r²SCAN gives Cl substituting for O (next to 4 La) in La2Ir2O7 in Fd-3m (1 in 28) an a of 10.60 angstrom, a mean dopant–neighbour distance over the 4 closest atoms of 2.661 angstrom and a relative change in volume per atom of 3.006 %.

GGA-PBEsol predicts that a (101) slab of Rh₄Pt₅Zn in P4/mmm, tetragonal (8.1 Å slab) has a vacuum work function of 5.02 eV.

r²SCAN predicts that Re incorporated on the In sublattice in In₂Ge₂O₇ in Fd3̄m, cubic (sublattice concentration 1/8) (remark: doubtful) has a total spin magnetic moment of the cell of 0.111 μB and a highest spin magnetic moment among all atomic sites of 0.073 μB.

rMS-RPBEl predicts that MoPO4F in C2/c has a total magnetic moment per atom of 0.29 Bohr magnetons per atom.

GGA-PBEsol gives a neutral vacancy on the N sublattice (site 2 of 6) in Sc₃In₂AlN₆ in Pm, monoclinic (48-site supercell, all Δμ = 0 relative to the elemental phases) (remark: doubtful: it relaxed to a cell whose proportions differ from the given one's by over 8%) a formation energy of 2.84 eV.

r²SCAN gives KBiSeTe in R3m, rhombohedral a calculated width of the largest electronic gap close to EF of 1.512 eV and a calculated energy gap between occupied and unoccupied states of 1.512 eV.

GGA-PBEsol predicts that Si substituting for As in Ta4C2SbAs in P-6m2 (1 in 4) has an electronic density of states near the Fermi level (within about 0.4 eV) of 0.374 states/eV per atom.

LDA gives a (010) slab of ordered Sn₀.₂₅Ge₀.₇₅ in Pmm2, orthorhombic (slab thickness 13.7 Å, H-passivated) a vacuum work function of 4.05 eV.

PBEsol+DMFT predicts that a (001) slab of TiTaO₄ in P2/c, monoclinic (5.0 Å slab) has a maximum long-time d-shell magnetic moment in the paramagnetic phase of 0.400 μB, a largest unscreened (instantaneous) d-shell local moment of 1.280 μB and a quasiparticle mass enhancement of 1.745.

vdW-DF3-opt1 predicts that As substituting for Ge (site 3 of 3) in ZrCo6Ge6 in Immm (1 in 12) has an electronic density of states near the Fermi level (within about 0.4 eV) of 0.689 states/eV per atom.

r2SCAN+D3(BJ) gives a neutral vacancy on the Pt sublattice in NbPtS₃Se in Pm, monoclinic (24-site supercell, all Δμ = 0 relative to the elemental phases) a formation energy of 0.59 eV.

r2SCAN+SOC predicts that a (100) slab of BaAgSi in Immm, orthorhombic (4.5 Å slab) (remark: doubtful: it includes the strain energy of another functional's geometry) has a specific surface energy of 0.72 J m⁻².

HSE gives a neutral vacancy on the Se sublattice (site 1 of 3) in SnGe₄Se₃Te₂ in Cm, monoclinic (30-site supercell, all Δμ = 0 relative to the elemental phases) (remark: doubtful: it includes the strain energy of another functional's geometry) a formation energy of 2.20 eV.

HSE predicts that a (001) slab of La₂GaN₃ in C2/c, monoclinic (17.8 Å slab) has a calculated band-gap energy of 2.56 eV.

optB88-vdW gives I substituting for S in 1T-TiS2 in P-3m1 (1 in 18) (remark: doubtful: it includes the strain energy of another functional's geometry) a substitution energy of 0.34 eV.

PET-MAD-S 1.6+D3(BJ) (machine-learned potential) predicts that Ga₃InSe₂S₂ in Cm, monoclinic has an average volume per atom of 24.1 Å³ per atom.

r²SCAN predicts that K₂Mg₂Si₂O₇ in P3̄1m, trigonal has an average volume per atom of 11.3 Å³ per atom.

HSEsol gives Sc₆Sb₂P in P6̄2m, hexagonal an electronic density of states near the Fermi level (within about 0.4 eV) of 0.773 states/eV per atom.

optPBE-vdW gives the (110) surface of FeCuO in P4/nmm (8.0 Å film) (remark: not the ground state; doubtful: it includes the strain energy of another functional's geometry) a specific surface energy of 0.82 J m⁻².

HSE gives P incorporated on the Se sublattice in AuGaSe₂ in P4₂/m, tetragonal (sublattice concentration 1/16) a substitution energy of 1.84 eV.

GGA-PBEsol predicts that a thin (100)-oriented layer of Rh₄NiZn (thickness: approx. 13 Å, indexing: ordered cell, substitution: Fe for outermost Ni) has a total magnetic moment per atom of 0.14 Bohr magnetons per atom.

HSE predicts that a thin (100)-oriented layer of CaNi₂Ga₂ (thickness of about 8 Å, with substitution of the outermost Ca by Li) has a vacuum work function of 4.11 eV.

GGA-PBEsol predicts that Ga incorporated on the Zn sublattice in UNi₄Zn in F4̄3m, cubic (sublattice concentration 1/4) has a substitution energy of -0.25 eV.

r²SCAN predicts that a (112̄0) slab of CrN in P6₃/mmc, hexagonal (6.6 Å slab) (remark: doubtful) has a vacuum work function of 4.33 eV.

r2SCAN+D3(BJ) predicts that In₃Al₂P₄As in C2, monoclinic has a calculated minimum vertical band gap of 1.850 eV.

LDA predicts that Mg₄In₃ in P6₃/m, hexagonal has an electronic density of states near the Fermi level (within about 0.4 eV) of 0.408 states/eV per atom.

GGA-PBEsol predicts that the (001) surface of Sc3MnC3 in Cmcm (7.0 Å film) has an electronic density of states near the Fermi level (within about 0.2 eV) of 0.583 states/eV per atom.

HSE predicts that TaNiGe in Pnma, orthorhombic (remark: doubtful: it includes the strain energy of another functional's geometry) has a formation energy of -0.52 eV atom⁻¹.

GGA-PBEsol gives FeCoNi in Pnma a formation energy of 0.01 eV atom⁻¹.

HSE gives the (010) surface of Ti2RuCoSi2 in Pmn21 (12.2 Å film) a calculated band-gap energy of 0.00 eV.

GGA-PBEsol predicts that a neutral N vacancy in Fe7GaN2 in Fm-3m (40-atom cell) (remark: doubtful) has a total spin magnetic moment of the cell of 45.33 μB.

r2SCAN+D3(BJ) gives Hf incorporated on the Sn sublattice in TiSnSe₄ in P3̄m1, trigonal (sublattice concentration 1/8) a substitution energy of -2.83 eV.